DFT results

Ca9Sn3N2 (P-3m1), at 600 K by DFT-r2SCAN (remark: metallic, and in good metals electrons carry most of the heat; the lattice part leaves out scattering by electrons, so may be too high) → κ_ph 1.6 W m⁻¹ K⁻¹, isotopically pure lattice thermal conductivity 1.6 W m⁻¹ K⁻¹, phonon thermal conductivity κ_ph in grains of size 100 nm 1.3 W m⁻¹ K⁻¹, thermal diffusivity due to phonons 1.0 mm²/s, C_V 1.58 MJ/(m³ K), specific-heat-weighted anharmonic phonon linewidth in percent of frequency 5.4